Calculated properties

Compound & Space group & System & Method & Phonon-limited basal-plane resistivity at room temperature [μΩ cm] & Phonon-induced electrical resistivity in the c direction at room temperature [μΩ cm] & EPC constant λ & Electronic MFP λ$_e$ (T = 300 K) [nm] \\
\hline
Sn$_2$Ir$_2$Zn & P$\bar{3}$m1 & using the MgIr$_2$Sn$_2$ cell parameters & DFT (PBEsol) & 26.30 & 48.20 & 0.830 & 4.646 \\